Simulation summary

compound & symmetry & system & theory & calculated smallest direct gap [eV] & measured \\
\hline
Ga2AlAs3 & Imm2 & (010) surface, 6.1 Å film & PBE+D3 & 0.831 & - \\
rocksalt BaO(001) surface & No. 225 & 8.4 Å film & HSE06@PBE & 3.339 & bulk BaO (NaCl type, Fm-3m): smallest direct gap 3.98 eV (single crystal, 2 K, direct gap at X point) \\